Calculated properties

Within RPBE//rev-vdW-DF2, CHCHCHCHCC adsorbed on Mo(110) (remark: the same calculation in rev-vdW-DF2 missed its lab check) is found to have a formation energy (against CH4(g) and H2(g)) of 6.47 eV.

Within r²SCAN ΔSCF, an In atom (neighbours O at 2.13, 2.13, 2.14 and 2.14 Å; H at 1.83 Å; nearest metal Zn at 3.16 Å; 1.83 Å from the defect) at interstitial H (charge -1; as H on metal; nearest metals In at 1.8 Å, Zn at 2.1 Å, In at 2.6 Å, Zn at 2.8 Å and In at 3.0 Å) in amorphous InGaZnO_x (In/Ga/Zn molar ratio 4/1/1) (remark: not checked against measurements; a learned potential made the glass; usually not the lowest form at this charge; without the cell's charged background, about 0.2 eV higher per unit of positive charge) is found to have a core-level In 3d binding-energy shift (relative to its element's mean in the defect-free film) of -0.06 eV.

Within DD-PBE0 on HSE06 geometries, Osᵢ in diamond cubic Si (charge -1, spin 1/2, about D2d symmetry, nucleus: Si with 4 Si at 2.35 to 2.36 Å, 5.95 Å from the atom with the most spin, mean of 8 alike) (remark: the isotropic part lacks core polarization) is found to have an isotropic ²⁹Si hyperfine coupling a of -7.57 MHz and an axial ²⁹Si hyperfine coupling b (A∥ = a + 2b) of -0.64 MHz.

Within rev-vdW-DF2//r²SCAN+rVV10, benzene adsorbed on amorphous SiO2 with 4.1 OH per nm² (coverage 0.69 per nm², intact) (remark: the same calculation in r2SCAN+rVV10 missed its lab check; one small patch, and a learned potential made the glass; the surface is metastable, as it has a lower form) is found to have an adsorption energy (negative if bound) of -0.61 eV.

Within ωB97M-V//ωB97X-D3(BJ), the gas-phase dissociation GeMe3(OiPr)⁺ → GeMe2(OiPr)⁺ + CH3 (remark: not checked against measurements) is found to have a dissociation energy at 0 K of 0.90 eV.

Within r²SCAN+rVV10, a slab model of the monoclinic HfO₂ (001) surface (P21/c, free-standing, 6 cation layers) (added O coverage of 1 per 26 Å² on each face, bound as peroxide) (remark: not checked against measurements) is found to have a surface energy (mean of both faces, relative to the crystal and free O2 at 0 K) of 2.03 J/m², an energy relative to the bulk monoclinic (P21/c) phase and free O2 at 0 K of 557.9 meV per cation, an energy change from the bare film (per O added as a peroxide, taking up O2, negative if favorable) of 0.001 eV, a magnitude of the difference between its faces' vacuum levels of 0.00 eV and a change in ionisation energy from the bare film (from the bulk band edge, mean of both faces) of 0.13 eV.

Within r²SCAN+rVV10, one CO2 molecule in amorphous SiO2 with one OH group to six Si (modelled as Si36O75H6) (at one cell's lowest site, centred 2.85 Å from the nearest atom of the undisturbed glass, closest contact O to H 1.96 Å) (remark: not checked against measurements; the glass is a bond-switching model) is found to have a solution energy (from the free gas, negative if bound) of -0.53 eV and a zero-point correction to the solution energy of 0.03 eV.

Within r²SCAN+rVV10//rev-vdW-DF2, the reaction Rh(Cp)* + O* → Rh* + cyclo[CH(O)CHCHCHCH]* on Rh(211) (remark: the same calculation in rev-vdW-DF2 missed its lab check; the saddle is only one stage's, and another may be higher; a much lower path may exist; DFT didn't follow the whole path; the slab's lower magnetic state isn't used) is found to have an activation barrier from the separately adsorbed reactants of 2.37 eV.

the vapor-phase conversion of AlF₃ and Zn(C₂H₅)₂ into Al(C₂H₅)F₂ and Zn(C₂H₅)F by exchange of ligands was studied in ωB97X-D3(BJ), where its transition-state entropy at 298 K and 1 bar (relative to the separated reactants, singlet path) equals -169.7 J/(mol K) and its zero-point contribution to the transition-state enthalpy (relative to the separated reactants, singlet path) equals 3.2 kJ/mol.

an adlayer of acac on the Al/Ni-terminated NiAl(110) surface (1.64 nm² cell, acac: acetylacetonate) was studied in optB88-vdW//rev-vdW-DF2 (remark: not checked against measurements), where its mean formation energy per adsorbate (4.3 per nm², against CH4(g), H2O(g) and H2(g)) equals 4.20 eV.

Within rev-vdW-DF2, the Si-terminated MoSi₂(101̄1) slab (hexagonal bulk structure) with HCl adsorbed (remark: this method missed its lab check on binding energies; some starts fell apart, so it may be short-lived) is found to have a harmonic free energy of adsorption at 10 Pa (200 °C) of 0.70 eV, a harmonic free energy of adsorption at 10 Pa (300 °C) of 0.89 eV and a harmonic free energy of adsorption at 10 Pa (400 °C) of 1.08 eV.

Cl interstitial in low-density amorphous InGaZnO₄ (4.75 g/cm³) (site where it relaxes to chloride at q = -1, with a Cl–In bond of 2.60 Å and a Cl–Ga bond of 2.67 Å, Fermi level at the CBM, referenced to ½Cl₂) was studied in HSE06 (relaxed in HSE06) (remark: a learned potential made the glass; not checked against measurements; one site in one model; includes a lasting rearrangement of the glass), where its formation energy (charge -1) equals -1.44 eV.

the gas-phase reaction MoO2HF → MoO2 + HF was studied in ωB97M-V (remark: not checked against measurements; the saddle lies below the separated products; the program warned about an electronic state; the products need a change of spin), where its activation enthalpy at 298 K (one step) equals 279.6 kJ/mol, its Gibbs energy of activation at 298 K and 1 bar (one step) equals 277 kJ/mol, its Gibbs energy of activation at 500 K and 1 bar (one step) equals 276 kJ/mol, its Gibbs energy of activation at 700 K and 1 bar (one step) equals 275 kJ/mol and its activation entropy at 298 K and 1 bar (one step) equals 8 J/(mol K).

Within r²SCAN + a Boltzmann size-effect model, Y₂Rh₃Ge [#166] (J ⟂ [011̄1̄] within the (101̄1) surface plane, single crystal, Fuchs-Sondheimer-type diffuse surfaces with p = 0) (remark: not checked against measurements; its bulk resistivity comes from a calculation that missed its lab check) is found to have a thin-film resistivity at 295 K (5 nm thick) of 52.7 μΩ cm, a thin-film resistivity at 295 K (10 nm thick) of 43.0 μΩ cm and a thin-film resistivity at 295 K (20 nm thick) of 38.1 μΩ cm.

An O atom (of a hydroxyl; neighbours Zn at 1.97 Å (which has 4 O), In at 2.11 Å (6 O); H at 0.984 Å; 0.98 Å from the defect) at interstitial H (charge +1; as a hydroxyl; nearest metals Zn at 2.5 Å, In at 2.7 Å, Zn at 2.8 Å, Ga at 3.0 Å and Zn at 3.0 Å) in amorphous InGaZnO_x (In/Ga/Zn molar ratio 1/3/2) was studied in HSE06 on r²SCAN geometries (remark: such values missed their lab check; a learned potential made the glass), where its quadrupole coupling C_Q of ¹⁷O equals -6.03 MHz and its field-gradient asymmetry η equals 0.81.

one W atom on free-standing pristine monolayer 1H-MoS2, at 2% biaxial tension (at the transition state for passing through) was studied in r²SCAN+rVV10, where its distance from the sheet's mid-plane equals 1.12 Å, its Bader charge of W equals 1.17 e, its Hirshfeld moment of W equals 0.00 μB, its net spin moment equals 0 μB, its shortest W-S distance equals 2.29 Å and its shortest W-Mo distance equals 2.38 Å.

The (Oᵢ–Oᵢ) defect complex in HfZrO₄ [#7] (polar orthorhombic phase, Hf and Zr in alternate (001) planes, charge +2, on the O site with 2 Hf at 2.04 to 2.13 Å and 1 Zr at 2.17 Å and the O site with 2 Zr at 2.04 to 2.16 Å and 1 Hf at 2.13 Å, atom: Zr with 8 O at 2.08 to 2.39 Å, 2.4 Å from the defect) was studied in r²SCAN ΔSCF (remark: such values missed their lab check, which had only other elements), where its core-level Zr 3d binding-energy shift (relative to the perfect crystal) equals 0.44 eV, its initial-state part of the Zr 3d shift (relative to the perfect crystal) equals 0.48 eV and its final-state (screening) part of the Zr 3d shift (relative to the perfect crystal) equals -0.04 eV.

An O atom (neighbours Zn at 2.02 Å (which has 3 O), In at 2.19 Å (6 O), In at 2.22 Å (5 O), In at 2.24 Å (6 O); 3.19 Å from the defect) at interstitial H (charge -1; as H on metal; nearest metals Zn at 1.6 Å, Ga at 1.8 Å, In at 3.0 Å, Zn at 3.5 Å and In at 3.5 Å) in amorphous InGaZnO_x (In/Ga/Zn molar ratio 2/1/2) was studied in r²SCAN ΔSCF (remark: not checked against measurements; a learned potential made the glass; usually not the lowest form at this charge; includes a lasting rearrangement of the glass; without the cell's charged background, about 0.2 eV higher per unit of positive charge), where its core-level O 1s binding-energy shift (relative to its element's mean in the defect-free film) equals 0.09 eV.

Within r²SCAN+rVV10, HCl/Si₀.₅Ge₀.₅(100) with OH bonded to the dimer Si and H bonded to the dimer Ge, alternating from side to side along the row (associative (non-dissociative) adsorption at 0.82 nm⁻²) (remark: not checked against measurements; one random arrangement of the alloy) is found to have an adsorption energy (negative if bound) of -0.49 eV.

The reaction N-SiH2Cl* + NH3 → N-SiH2(NH2)* + HCl (co-reactant's ligand exchange; following N-H* + SiH2Cl2 → N-SiH2Cl* + HCl; the grafted Si is bonded to one NH of the surface) on NH₂/NH-terminated β-Si₃N₄(0001) (6.0 NH₂ nm⁻², 6.0 NH nm⁻²) (cell cross-section 1.50 nm² parallel to the surface) was studied in r²SCAN+rVV10 (remark: this method missed its lab check on barriers), where its activation barrier (from the adsorbed state) equals 0.50 eV, its transition-state energy (relative to the separated reactants) equals 0.18 eV, its reverse barrier (from an intermediate) equals 0.32 eV and its overall barrier (largest rise from any state to a later one, desorption included) equals 0.92 eV.

Within PBEsol, tetragonal (P42/nmc) Hf0.5Zr0.5O2 with Mg on 3.12% of the cation sites and compensating vacancies on 1.56% of the O sites (clamped to the polar phase's (001) plane at -2% biaxial strain, in its own lowest orientation, one quasi-random Zr16Hf15MgO63 cell) (remark: the same calculation in r2SCAN+rVV10 missed its lab check) is found to have an energy relative to the polar Pca21 film of 27.1 meV per formula unit.

H2 adsorbed on a full inhibitor layer of hexafluoroacetylacetone (enol) (bound by Hhfac → C5HO2F6* + ½ H2; 2.5 per nm²) on clean Ru(0001) (cell footprint 1.57 nm²) was studied in r²SCAN+rVV10 (remark: the adsorbed molecule has a nearly broken bond), where its shortest distance from the molecule's H to the surface's Ru equals 1.72 Å, its elongation of the molecule's most stretched H-H bond on adsorption equals 22 % and its net Bader charge of the adsorbed molecule equals -0.03 e.

LaCu2 [P6/mmm] (r2SCAN structure) was studied in r²SCAN + Boltzmann transport with a constant mean free path (remark: this method missed its lab check; the mean Hall coefficient's sign depends on the scattering that is assumed; the bands' parts of the mean Hall coefficient nearly cancel, so unequal scattering could change even its sign), where its ordinary weak-field Hall coefficient at 295 K (negative if electron-like) (field along a) equals 0.289 ×10⁻¹⁰ m³/C, its ordinary weak-field Hall coefficient at 295 K (negative if electron-like) (field along c) equals 0.029 ×10⁻¹⁰ m³/C and its ordinary weak-field Hall coefficient at 295 K (negative if electron-like) (averaged over directions) equals 0.202 ×10⁻¹⁰ m³/C.

Within r²SCAN + a Boltzmann size-effect model, LuNi₄B [#191] ((101̄1)-oriented single crystal, current direction [1̄21̄0], completely diffuse boundary scattering at the surfaces) (remark: not checked against measurements; its bulk resistivity comes from a calculation that missed its lab check) is found to have a square-wire resistivity at 295 K (5 nm wide) of 61.2 μΩ cm, a square-wire resistivity at 295 K (10 nm wide) of 44.3 μΩ cm and a square-wire resistivity at 295 K (20 nm wide) of 35.4 μΩ cm.